compound  space group  case  functional  κL along a in a single 100 nm grain [W/(m K)]  κL along b in a single 100 nm grain [W/(m K)]  single-grain lattice thermal conductivity κl (c axis, 100 nm grain) [W/(m K)]
LaCoB3O7  #67  absolute temperature 600 K  r2SCAN+U  4.9  5.6  3.2
Sr3CaS4  #65  absolute temperature 300 K  r2SCAN+rVV10  4.5  4.2  5.6